| formula | case | theory | remark | result |
|---|---|---|---|---|
| protonolysis reaction InCl3(g) + PH3(g) → In(PH2)Cl2(g) + HCl(g) | - | CCSD(T)//ωB97X-D3(BJ) | - | reaction enthalpy at 298 K 36.8 kJ/mol |
| the gas-phase protolysis NbCl5 + CH3C(O)OH → Nb(CH3C(O)O)Cl4 + HCl | - | CCSD(T)//ωB97X-D3(BJ) | the same calculation in ωB97M-V missed its lab check on transition metals' reaction enthalpies | reaction enthalpy at 298 K -37.3 kJ/mol |
| gas-phase oxidative addition Ru(Me-amd)2(CO) + CH3OH → RuH(Me-amd)2(CH3O)(CO) | Me-amd: N,N'-dimethylacetamidinate | PW6B95-D3(BJ)//ωB97X-D3(BJ) | the same calculation in ωB97M-V missed its lab check on transition metals' reaction enthalpies; the path may end in a higher isomer of the product | reaction enthalpy at 298 K 31.4 kJ/mol |
| bimolecular gas-phase exchange TaH3F2 + SiH4 → TaH4F + SiH3F | - | ωB97M-V//ωB97X-D3(BJ) | not checked against measurements | reaction enthalpy at 298 K 106.5 kJ/mol; Gibbs energy of reaction at 100 °C and 1 bar 96.0 kJ/mol; Gibbs energy of reaction at 200 °C and 1 bar 93.1 kJ/mol; Gibbs energy of reaction at 300 °C and 1 bar 90.3 kJ/mol; Gibbs energy of reaction at 400 °C and 1 bar 87.3 kJ/mol |
| the gas-phase protolysis HfF4 + H2O2 → Hf(OOH)F3 + HF | - | PW6B95-D3(BJ)//ωB97X-D3(BJ) | the same calculation in ωB97M-V missed its lab check on transition metals' reaction enthalpies | reaction enthalpy at 298 K 28.6 kJ/mol |
| bimolecular gas-phase exchange HfCl4 + BBr3 → HfBrCl3 + BBr2Cl | - | PW6B95-D3(BJ)//ωB97X-D3(BJ) | not checked against measurements | reaction enthalpy at 298 K -10.2 kJ/mol |
| the gas-phase protolysis Ti(OH)2F2 + H2O → Ti(OH)3F + HF | - | r2SCAN-D4//ωB97X-D3(BJ) | the same calculation in ωB97M-V missed its lab check on transition metals' reaction enthalpies | reaction enthalpy at 298 K 49.1 kJ/mol |
| gas-phase silylation reaction GeH4 + Si2Cl6 → GeH3SiCl3 + SiHCl3 | - | r2SCAN-D4//ωB97X-D3(BJ) | not checked against measurements | reaction enthalpy at 298 K -15.6 kJ/mol |
| protonolysis reaction IrCl3(g) + H2O2(g) → Ir(OOH)Cl2(g) + HCl(g) | - | PW6B95-D3(BJ)//ωB97X-D3(BJ) | the same calculation in ωB97M-V missed its lab check on transition metals' reaction enthalpies; a ground state's spin is unsure; strong spin-orbit coupling is left out | reaction enthalpy at 298 K 11.0 kJ/mol |
| gas-phase reaction Mo(cyclo[CH2CHCHCHCHCHCH])(CO)2 + Si(NH2)(OSiH3)3 → MoH(NHSi(OSiH3)3)(cyclo[CH2CHCHCHCHCHCH])(CO)2 | second reactant: a molecular model of an amino group on oxide; surface modeled: silicon oxynitride | PW6B95-D3(BJ)//ωB97X-D3(BJ) | not checked against measurements; a species has a lower, rearranged form; the path may end in a higher isomer of the product | reaction enthalpy at 298 K -55.6 kJ/mol |
| gas-phase insertion ScCp2Cl + SiF2 → Sc(SiClF2)Cp2 | - | ωB97M-V//ωB97X-D3(BJ) | this method missed its lab check on transition metals' reaction enthalpies; the bond is only partly broken in the product | reaction enthalpy at 298 K -85.1 kJ/mol; Gibbs energy of reaction at 100 °C and 1 bar -17.5 kJ/mol; Gibbs energy of reaction at 200 °C and 1 bar 1.0 kJ/mol; Gibbs energy of reaction at 300 °C and 1 bar 19.3 kJ/mol; Gibbs energy of reaction at 400 °C and 1 bar 37.5 kJ/mol |
| gas-phase ligand exchange Pt(CH3)2(1,5-cyclooctadiene) + GeH4 → PtH(CH3)(1,5-cyclooctadiene) + GeH3CH3 | cod: 1,5-cyclooctadiene | PBE0-D3(BJ)//ωB97X-D3(BJ) | not checked against measurements | reaction enthalpy at 298 K -23.4 kJ/mol |
| bimolecular gas-phase exchange RhF6 + AlI3 → RhF5I + AlFI2 | - | r2SCAN-D4//ωB97X-D3(BJ) | not checked against measurements; spin-contaminated; a ground state's spin is unsure | reaction enthalpy at 298 K -119.9 kJ/mol |
| the gas-phase protolysis MoCl3F + HF → MoCl2F2 + HCl | - | r2SCAN-D4//ωB97X-D3(BJ) | the same calculation in ωB97M-V missed its lab check on transition metals' reaction enthalpies | reaction enthalpy at 298 K 11.2 kJ/mol |
| protonolysis reaction Nb(CH3O)3F2(g) + CH3OH(g) → Nb(CH3O)4F(g) + HF(g) | - | PW6B95-D3(BJ)//ωB97X-D3(BJ) | the same calculation in ωB97M-V missed its lab check on transition metals' reaction enthalpies | reaction enthalpy at 298 K 27.1 kJ/mol |
| gas-phase silylation reaction GeH4 + SiHCl3 → GeH3SiCl3 + H2 | - | CCSD(T)//ωB97X-D3(BJ) | not checked against measurements | reaction enthalpy at 298 K -1.2 kJ/mol |